First-principles data

the gas-phase oxidative addition PtCl2(CO) + SiHCl3 → PtH(SiCl3)Cl2(CO)
functional: ωB97X-D3(BJ)
Pt Hirshfeld charge (first reactant): 0.41 e
length of the reacting Si–H bond in the second reactant: 1.47 Å
Mayer bond index for the Si-H bond that reacts in the second reactant: 0.94
Hirshfeld charge at the Si center of the second reactant: 0.35 e